First-principles data

crystal  space group  case  theory  remark  result
ordered Cd0.8Zn0.2Se  Cm  -  PW91  -  harmonic mean of the directional hole effective masses 0.165 mₑ
ordered Na0.5Li0.5TaO3  R3  -  r2SCAN  doubtful  harmonic mean of the directional hole effective masses 2.244 mₑ
Sn2Pb2Ge4SeS7  Cm  -  GLLB-SC  -  harmonic mean of the directional hole effective masses 0.788 mₑ
α-germanium selenide  Pnma  free-standing 2D crystal, number of layers: 2  rev-vdW-DF2  doubtful  harmonic mean of the directional hole effective masses 0.218 mₑ
ordered W0.5Mo0.5S1.5Se0.5  Pm  free-standing 2D crystal, 1L  PBE+D3(BJ)  -  harmonic mean of the directional hole effective masses 0.525 mₑ
ordered Mg0.25Cd0.25Zn0.5O  I-42m  -  WC  -  harmonic mean of the directional hole effective masses 0.509 mₑ; G_Hill 30.71 GPa; Hill-averaged Young's modulus 85.46 GPa; highest Γ-point phonon frequency of the simulation cell 558.4 cm⁻¹; energy of mixing ΔE_mix (reference states: CdZnO2 and MgZnO2, both in space group P-4m2) -0.829 meV per atom; Hill-averaged Poisson ratio 0.392
TiZrHfPb3O9  P3m1  -  PBE+U  doubtful  harmonic mean of the directional hole effective masses 0.689 mₑ
Li3SbSe3  R-3  -  PBE  -  harmonic mean of the directional hole effective masses 1.095 mₑ
ZrNCl  R-3m  sheet, 3 layers  r2SCAN  -  harmonic mean of the directional hole effective masses 1.195 mₑ
BiNbLi2O6  R-3  -  vdW-DF-cx  -  harmonic mean of the directional hole effective masses 2.226 mₑ
Cd4HgS5  R3m  -  PBEsol  -  harmonic mean of the directional hole effective masses 0.207 mₑ; G_Hill 17.14 GPa; Hill-averaged Young's modulus 47.04 GPa; elastic modulus C11 90.55 GPa; elastic modulus C12 50.01 GPa
ordered Cd0.25Mg0.75Te  Pm  -  PBEsol  -  harmonic mean of the directional hole effective masses 0.418 mₑ; G_Hill 11.64 GPa; Hill-averaged Young's modulus 31.62 GPa; highest Γ-point phonon frequency of the simulation cell 263.9 cm⁻¹; Hill-averaged Poisson ratio 0.358; polycrystalline longitudinal elastic wave velocity v_l 3.503 km s⁻¹